Computed values

intermetallic V₃Fe₂Pt (P3m1, No. 156), cell parameters taken from Mn₃Fe₂Pt
functional: GGA-PBEsol
DOS within ~0.2 eV of EF: 1.339 states/eV per atom

Li₂BrI (P4/mmm, No. 123)
functional: PBEsol+D3
remark: doubtful
average electron effective mass: 0.32 mₑ